formula  space group  theory  result
IrRbSbO6  No. 149  MACE-MPA-0 (machine-learned potential)  C44 6.98 GPa; polycrystalline Poisson's ratio ν (Hill average) 0.339; aggregate compressional wave velocity V_P 3.322 km s⁻¹; isotropic aggregate V_S 1.641 km s⁻¹; elastic-constant Debye temperature T_D 208.4 K
ZrSn2S4Te2  No. 164  rev-vdW-DF2  mean atomic volume 26 Å³/atom